According to r²SCAN, Al$_2$ZrN$_3$ (space group R3m, No. 160) has a net magnetization of 0.0 μ_B/atom.

According to HSE, layered LiMoO$_2$ (space group R$\bar{3}$m, No. 166) has a volume per atom of 9 Å³/atom.

At the r²SCAN level, CsAu (cesium auride) (space group I4$_1$md, No. 109) shows a crystallographic density D$_x$ of 5.89 g/cc and a cohesive energy per atom of 2.33 eV per atom. Experimentally, CsAu (CsCl type, Pm-3m) has a density of 7.065 g/cm³.

According to r2SCAN+rVV10, In$_2$SbSe$_5$ (space group C2/m, No. 12) (no spin) has a crystallographic density D$_x$ of 5.90 g/cc and a cohesive energy per atom of 3.19 eV per atom.

At the r2SCAN+rVV10 level, CrTeI (space group P41212) shows a volume per atom of 29 Å³/atom.

According to GGA-PBEsol, Nb$_2$V$_{10}$Au$_3$Hg (space group Pmmm, No. 47) has a heat of formation of 0.0 eV per atom.

At the r2SCAN+U level, HgFeMoO4 (space group I-4m2) shows a volume per atom of 23 Å³/atom.

According to r²SCAN, Fe4CoPd6Pt7 (space group Amm2) has a μ0H_a (r2SCAN, self-consistent) of 2.9 T and a magnetic hardness parameter κ (self-consistent r2SCAN) of 1.26.

According to r²SCAN, the (112) surface of MoMnFe (space group P4122) has a surface energy σ of 2.4 J m-2.

At the r2SCAN+U level, CaFeScO4 (space group Pnma) shows a volume per atom of 11 Å³/atom.

According to r²SCAN, Pt$_3$AlO$_2$ (space group R$\bar{3}$m, No. 166) has a heat of formation of -1.3 eV per atom.

At the r2SCAN+U level, ZnCo$_2$HfO$_6$ (space group R3, No. 146) shows a calculated direct band gap of 2.79 eV.